DFT results

formula	theory	stretched C-H bond length in the TS geometry (bond breaking) [Å]	modulus of the imaginary harmonic frequency of the transition structure on a rigid slab [cm^-1]	q_Bader(ads) at the TS [e]	change in forward activation energy on including zero-point energy [eV]
*CCH2CH2C → *CCH2CHC + *H over Ru(0001)	rev-vdW-DF2	1.64	836	-0.92	-0.15